DFT results

compound; space group; theory; calculated direct band gap [eV]; calculated electronic band gap Eg with SOC included [eV]
Ca2Cu2SbP; P-6m2, hexagonal; HSE06; 0.67; 0.00